DFT results

With r²SCAN+rVV10, we obtain for FO4SSb in No. 2 a quadrupolar coupling at the ¹²¹Sb nucleus of 16.25 mm/s.
With r²SCAN+rVV10, we obtain for SbBr3 (antimony(III) bromide) in No. 148 a quadrupolar coupling at the ¹²¹Sb nucleus of 4.28 mm/s.